First-principles data

crystal; symmetry; case; theory; result
NbRh5; Cmmm, orthorhombic; (100) face, 5.7 Å film; PET-OMAD-S (machine-learned potential); surface energy 2.68 J/m2
LiNiPO4; Cmcm; Sb substituting for P, 1 in 6; DFT-r2SCAN; "lattice constant a 5.439 Å; lattice constant b 8.248 Å; lattice constant c 6.120 Å; mean distance from the doped site to its 4 nearest neighbours 1.875 Å; change in volume per atom 3.546 %"
NbFeNi2; I4/mmm, tetragonal; -; DFT-PBEsol; volume 12.0 Å³/atom
Hf8C2N3; C2/m, monoclinic; neutral Hf vacancy (next to 2 C and 2 N), 26-atom cell, from the pure elements; DFT-r2SCAN; formation energy 4.76 eV